DFT results

According to ωB97M-V//r²SCAN+rVV10, H2 adsorbed on Si(100)-(2×1), with one H on each dimer atom, carrying the product of Si-H* + Ru(C6H6)(chd) → Si-Ru(C6H6)(chd·H)* (1.18 nm² surface unit cell) (remark: not checked against measurements) has a molecular adsorption energy (negative if bound) of -0.11 eV.
According to ωB97M-V//r²SCAN+rVV10, (cyclopentadienyl)tris(dimethylamido)hafnium adsorbed on α-cristobalite SiO2(101) at a coverage of 4.9 Cl nm⁻² (1.63 nm² surface unit cell) (remark: not checked against measurements) has a molecular adsorption energy (negative if bound) of -0.73 eV.
According to transition-state theory on optB88-vdW//r²SCAN+rVV10 (no better than guessing on published processes), the initial uptake of MoO2Cl2 with no inhibitor on bare NiSi(010), in the setting Pnma, whose b is the shortest axis versus amorphous HfO2 with 6.7 OH per nm² (10 Pa precursor partial pressure) (remark: r2SCAN+rVV10 missed its lab check on sticking probabilities; first steps on ideal surfaces, not a film's selectivity; one patch of a glass that a learned potential made; the slab has a lower form; this approach missed its lab check on selectivity; uptake on NiSi(010) may be too high) has a log10 of the uptake rate on NiSi(010) over that on HfO2 (250 °C) of 0.0, a log10 of the uptake rate on NiSi(010) over that on HfO2 (400 °C) of 0.0 and a log10 of the uptake rate on NiSi(010) over that on HfO2 (550 °C) of 0.0.
At the transition-state theory on rev-vdW-DF2//r²SCAN+rVV10 level, the reaction [C4H7O]* + MoO2Cl2 → Cl* + [C4H7O]MoO2Cl* at a full inhibitor layer of butanal (bound by butanal → C4H7O* + ½ H2; 6.1 per nm²), less one molecule per cell, on bare Co(0001) (1.47 nm² cell, gas at 10 Pa) (remark: not checked against measurements; from a constrained structure, not a true saddle; the reference layer relaxed to a lower form; the top may be a constrained point on the way into the layer; with estimated vibrations) shows a log10 of the rate constant of the reaction from the adsorbed state in s⁻¹ (400 °C) of 10.6.
At the rev-vdW-DF2//r²SCAN+rVV10 level, the reaction HfCp(OMe)3 → C8H13HfO3* + H* (by C-H scission, on the surface's metal atoms; HfCp(OMe)3 = (cyclopentadienyl)trimethoxohafnium) on clean distorted cubic-phase TaN(100) (1.54 nm² surface unit cell) (remark: not checked against measurements; a structure isn't fully relaxed; its electronic state is in doubt; the ideal slab's distortion is peculiar to this cell) shows a reaction energy (from the separated reactants to the adsorbed products) of -4.13 eV.
At the transition-state theory on rev-vdW-DF2//r²SCAN+rVV10 level, the reaction HfCl4 → HfCl3* + Cl* at a full inhibitor layer of imidazole (bound by imidazole → C3H3N2* + ½ H2; 6.1 per nm²), less one molecule per cell, on pristine W(110) (1.48 nm² slab cell, gas phase at 10 Pa) (remark: not checked against measurements; an unconfirmed saddle; the inhibitors move aside, over an unknown barrier; the product can fall back, so it assumes a further step that takes 1 s; with estimated vibrations) shows a log10 of the net rate per site in s⁻¹, ignoring competing reactions (150 °C) of -0.4, a log10 of the net rate per site in s⁻¹, ignoring competing reactions (250 °C) of -3.0 and a log10 of the net rate per site in s⁻¹, ignoring competing reactions (350 °C) of -4.8.
According to HSE06-D3(BJ)//r²SCAN+rVV10, the reaction [C6H6N]* + HfCp(OMe)3 → OMe* + [C6H6N]Hf(C5H5)(OMe)2 (HfCp(OMe)3 = (cyclopentadienyl)trimethoxohafnium) at a full inhibitor layer of aniline (bound by aniline + OH* → C6H6N* + H2O; 4.2 per nm²) on OH-terminated amorphous HfO2 (6.7 OH nm⁻²) (1.19 nm² surface unit cell) (remark: not checked against measurements; one patch of a glass that a learned potential made) has a transition-state energy (relative to the separated reactants) of 1.08 eV, an activation barrier (from the adsorbed state) of 1.81 eV, a reaction energy (from the separated reactants to the adsorbed products) of -0.82 eV and a reaction energy (from the separated reactants to the separated products) of 0.03 eV.
At the optB88-vdW//r²SCAN+rVV10 level, the reaction Hf(NMe2)4 → Hf(NMe2)3* + NMe2* (Hf(NMe2)4 = tetrakis(dimethylamido)hafnium) at a full inhibitor layer of butyltrihydroxysilane (bound by Si(nBu)(OH)3 → SiC4H11O3* + ½ H2; 5.1 per nm²) on bare Ru(0001) (1.57 nm² cell) (remark: not checked against measurements; a surface atom is drawn up, over an unknown barrier; from a constrained structure, not a true saddle; includes a rearrangement of the surface; its electronic state is in doubt; the inhibitors move aside, over an unknown barrier) shows a transition-state energy (relative to the separated reactants) of 5.74 eV, an activation barrier (from the adsorbed state) of 6.61 eV and a shift of the transition-state energy by the inhibitor (inhibited less uninhibited surface, each at its best site) of 8.30 eV.
At the transition-state theory on optB88-vdW//r²SCAN+rVV10 level, MoCl5 adsorbed on a full inhibitor layer of ethanol (bound by EtOH + OH* → C2H5O* + H2O; 3.4 per nm²), less one molecule per cell, on a-WO3 with 4.1 OH/nm² (W native oxide model) (1.46 nm² slab cell, gas phase at 10 Pa) (remark: not checked against measurements; one patch of a glass that a learned potential made; with estimated vibrations) shows a log10 of the equilibrium fractional coverage by the intact molecule, ignoring reactions (400 °C) of -5.8.
At the rev-vdW-DF2//r²SCAN+rVV10 level, the reaction Ru(tmm)(CO)3 → Ru(tmm)(CO)2* + CO* (Ru(tmm)(CO)3 = tricarbonyl(trimethylenemethane)ruthenium) at a full inhibitor layer of pentanenitrile (bound by BuCN → C5H8N* + ½ H2; 2.8 per nm²) on bare TiN(100) (1.78 nm² cell) (remark: not checked against measurements; from a constrained structure, not a true saddle; its electronic state is in doubt) shows an activation barrier (from the adsorbed state) of 1.46 eV.
At the transition-state theory on r²SCAN+rVV10 level, the reaction MoF6 → MoF5(Cl)* + F* (in which the surface's Si-Cl bond parts, with what it took from the surface in brackets) on β-Si3N4(0001) terminated with 6.0 Cl/nm² and 6.0 NH/nm² (1.50 nm² slab cell, gas phase at 10 Pa) (remark: this method missed its lab check on sticking probabilities; a product has no bond to the surface, and might desorb) shows a log10 of the net rate per site in s⁻¹, ignoring competing reactions (150 °C) of -18.4, a log10 of the net rate per site in s⁻¹, ignoring competing reactions (250 °C) of -15.0, a log10 of the net rate per site in s⁻¹, ignoring competing reactions (350 °C) of -12.6 and a log10 of the net rate per site in s⁻¹, ignoring competing reactions (450 °C) of -10.9.
According to optB88-vdW//r²SCAN+rVV10, Mo(CO)6 adsorbed on a full inhibitor layer of iodoethane (bound by EtI → C2H5* + I*; 2.6 per nm²) on pristine Mo(110) (1.54 nm² surface unit cell) (remark: not checked against measurements; it binds more strongly between the inhibitors; the inhibitors move aside, over an unknown barrier) has a molecular adsorption energy (negative if bound) of -0.64 eV.
At the transition-state theory on HSE06-D3(BJ)//r²SCAN+rVV10 level, the reaction O-H* + Ru(tmm)(CO)3 → O-Ru(CO)3(tmm·H)* (Ru(tmm)(CO)3 = tricarbonyl(trimethylenemethane)ruthenium) at a full inhibitor layer of (dimethylamino)trimethylsilane (bound by SiMe3(NMe2) + H* → SiC3H9* + C2H7N; 2.8 per nm²) on wurtzite CoO(0001) with 5.7 bridging OH per nm² (a model of native cobalt oxide) (1.40 nm² slab cell, gas phase at 10 Pa) (remark: not checked against measurements; from a constrained structure, not a true saddle; the final products' energy is unknown; with estimated vibrations) shows a log10 of the net rate per site in s⁻¹, ignoring competing reactions (150 °C) of -55.1, a log10 of the net rate per site in s⁻¹, ignoring competing reactions (250 °C) of -44.7 and a log10 of the net rate per site in s⁻¹, ignoring competing reactions (350 °C) of -37.6.
According to optB88-vdW//r²SCAN+rVV10, the reaction [C4H9S]* + HfCl4 → Cl* + [C4H9S]HfCl3 at a full inhibitor layer of butanethiol (bound by BuSH + OH* → C4H9S* + H2O; 5.8 per nm²) on hydroxylated hexagonal La2O3(0001) (10.0 OH/nm²) (1.20 nm² surface unit cell) (remark: not checked against measurements; other bonds change too; the slab has a lower form; the surface has many forms, and lower ones may exist) has a reaction energy (from the separated reactants to the adsorbed products) of 1.96 eV and a reaction energy (from the separated reactants to the separated products) of 0.18 eV.
According to rev-vdW-DF2//r²SCAN+rVV10, the reaction O-H* + HfCp(OMe)3 → O-Hf(C5H5)(OMe)2* + MeOH (HfCp(OMe)3 = (cyclopentadienyl)trimethoxohafnium) on model ruthenium native oxide, disordered RuO2 on Ru(0001), OH density 3.8 per nm² (1.57 nm² surface unit cell) (remark: not checked against measurements; its electronic state is in doubt; one patch of a glass that a learned potential made; the path is probably at a poor site) has a reaction energy (from the separated reactants to the separated products) of -0.43 eV and a reaction energy (from the separated reactants to the separated products, with the surface annealed) of -0.86 eV.
According to transition-state theory on optB88-vdW//r²SCAN+rVV10 (no better than guessing on published processes), the initial uptake of MoOCl4 with no inhibitor on Ge(100)-(2×1), with one H on each dimer atom versus amorphous SiO2 with 4.1 OH per nm² (precursor at 10 Pa) (remark: r2SCAN+rVV10 missed its lab check on sticking probabilities; first steps on ideal surfaces, not a film's selectivity; one patch of a glass that a learned potential made; the limits are for a further step that takes 1 s or no time; the slab has a lower form; this approach missed its lab check on selectivity; uptake on H-terminated Ge may be too low) has a lower limit of log10 of the uptake rate on H-terminated Ge over that on SiO2 (250 °C) of -2.6, a lower limit of log10 of the uptake rate on H-terminated Ge over that on SiO2 (400 °C) of -1.8, a lower limit of log10 of the uptake rate on H-terminated Ge over that on SiO2 (550 °C) of -1.3, a upper limit of log10 of the uptake rate on H-terminated Ge over that on SiO2 (250 °C) of -0.8, a upper limit of log10 of the uptake rate on H-terminated Ge over that on SiO2 (400 °C) of -0.5 and a upper limit of log10 of the uptake rate on H-terminated Ge over that on SiO2 (550 °C) of -0.3.
According to transition-state theory on rev-vdW-DF2//r²SCAN+rVV10, the reaction Ru(EtCp)(dmpd) → C14H19Ru* + H* (by C-H scission; Ru(EtCp)(dmpd) = (2,4-dimethylpentadienyl)(ethylcyclopentadienyl)ruthenium) on pristine Pt(111) (1.07 nm² slab cell, gas phase at 10 Pa) (remark: this method missed its lab check on sticking probabilities; a higher saddle may lie on the way; crowded by its periodic images; its electronic state is in doubt; the adsorbed molecule has a nearly broken bond) has a Arrhenius activation energy of the reaction from the adsorbed state (250 °C) of 0.80 eV and a log10 of the rate constant of the reaction from the adsorbed state in s⁻¹ (250 °C) of 6.1.
According to rev-vdW-DF2//r²SCAN+rVV10, tricarbonyl(trimethylenemethane)ruthenium adsorbed on a full inhibitor layer of (dimethylamino)dimethyl(octyl)silane (bound by SiMe2(nOct)(NMe2) → SiC12H28N* + ½ H2; 1.3 per nm²) on pristine Cu(111) (1.48 nm² surface unit cell) (remark: not checked against measurements) has a molecular adsorption energy (negative if bound) of -0.51 eV.
According to transition-state theory on rev-vdW-DF2//r²SCAN+rVV10, the reaction MoOCl3* + H2 → MoHCl3(OH)* on amorphous MoO3 with 4.1 OH per nm² (a model of molybdenum's native oxide), carrying the product of MoOCl4 → MoOCl3* + Cl* (1.46 nm² slab cell, gas phase at 10 Pa) (remark: not checked against measurements; one patch of a glass that a learned potential made; the precursor's own reaction is doubtful; with estimated vibrations) has a log10 of the rate constant of the reaction from the adsorbed state in s⁻¹ (250 °C) of -12.1.
At the optB88-vdW//r²SCAN+rVV10 level, (1-ethyl-1,4-cyclohexadiene)(ethylbenzene)ruthenium adsorbed on bare C54-phase TiSi2(001) (1.57 nm² surface unit cell) (remark: not checked against measurements; the adsorbed molecule has a nearly broken bond; the slab has a lower form) shows a molecular adsorption energy (negative if bound) of -3.40 eV.